First-principles data

crystal & symmetry & case & method & remark & result \\
\hline
C$_{4}$Cl$_{3}$CoO$_{4}$Si & R3, No. 146 & +1.5% uniaxial strain along [11-20] & r2SCAN+D3(BJ) & - & strain energy 0.067 meV atom⁻¹; uniaxial normal stress (compression negative) 0.081 GPa \\
HfTiSi$_{4}$ & F222, No. 22 & -2.4% biaxial strain in the (001) plane & DFT-r2SCAN & doubtful & strain energy 19.71 meV atom⁻¹ \\
InBi & P4/nmm & +1.6% biaxial strain in the (110) plane & mBEEF & - & strain energy 2.015 meV atom⁻¹; average of the two in-plane principal stresses (tension taken as positive) 0.649 GPa \\
PbGe$_{4}$SiN$_{8}$ & I$\bar{4}$, No. 82 & +0.8% uniaxial strain along [001] & DFT-r2SCAN & - & strain energy 0.319 meV atom⁻¹; uniaxial normal stress (compression negative) 1.199 GPa \\